Simulation summary

monoclinic Li10Lu10O19 (space group P2_1/m), (100) surface plane
functional: r2SCAN meta-GGA
surface energy: 1.3 J/m2

tetragonal NdMgSi2 (space group I4_1/amd), (116) surface plane
functional: r2SCAN meta-GGA
surface energy: 0.9 J/m2

rhombohedral ordered In0.2Ga0.8Sb (space group R3m), (10-14) surface plane
functional: r2SCAN+rVV10
surface energy: 0.8 J/m2

orthorhombic LaY(BO3)2 (space group Pmc2_1), (110) surface plane
functional: r2SCAN meta-GGA
surface energy: 1.1 J/m2

BaSrScGaSnO3 (space group P4/nmm), (100) surface
functional: DFT (PBEsol)
surface energy: 0.7 J/m2

Sr3Ca4O5(O2)2 (space group I4/mmm), (001) surface
functional: r2SCAN meta-GGA
surface energy: 0.2 J/m2

cubic Ag3Ge5P6 (space group I-43m), (100) surface plane
functional: r2SCAN meta-GGA
surface energy: 0.9 J/m2

LiNbO3-type MgTiO3 (space group R3c), (10-14) surface
functional: DFT (PBEsol)
surface energy: 1.4 J/m2

monoclinic Fe2Pt3Al (space group C2/m), (001) surface plane
functional: r2SCAN meta-GGA
surface energy: 2.1 J/m2

orthorhombic CaAlCrO4 (space group Pnma), (100) surface plane
functional: r2SCAN meta-GGA
surface energy: 1.7 J/m2

trigonal KHf2N3 (space group P-3m1), (0001) surface plane
functional: r2SCAN meta-GGA
remark: may be polar
surface energy: 2.1 J/m2

orthorhombic La2Au (space group Pnma), (012) surface plane
functional: DFT (PBEsol)
surface energy: 1.0 J/m2

monoclinic Mo3Ni20B6 (space group C2/m), (101) surface plane, spin-restricted
functional: r2SCAN meta-GGA
surface energy: 2.5 J/m2

monoclinic Y3Sc7O14 (space group Cm), (102) surface plane
functional: DFT (PBEsol)
surface energy: 1.3 J/m2

tetragonal Cs2Ba4CuZn4Ge5Si24 (space group I-4), (103) surface plane
functional: r2SCAN meta-GGA
surface energy: 0.9 J/m2

cubic Pd3Pb3Bi4 (space group I-43d), (321) surface plane
functional: r2SCAN+rVV10
surface energy: 0.6 J/m2